{"compound": "Ti₃B₃N", "space_group": "No. 63", "system": "spin-orbit: if heavy", "method": "phonons alone in r²SCAN, at 300 K", "phonon-limited resistivity at 300 K in r2SCAN, with any correction for spin-orbit coupling [μΩ cm]": 36.13, "mean free path of electrons at 300 K in r2SCAN, with any correction for spin-orbit coupling [nm]": 7.2}
{"compound": "Cs₄RbInPb₈", "space_group": "No. 166", "method": "HSE06", "calculated band gap [eV]": 0.69}